Calculated properties

Crystal & Symmetry & Functional & Remark & Energy of mixing from RaMgPH and RaMgSbH in the P3m1 structure [meV/atom] \\
\hline
Ra$_{2}$Mg$_{2}$SbPH$_{2}$ & Pm & r²SCAN+rVV10 & doubtful: it includes the strain energy of another functional's geometry & 9.108 \\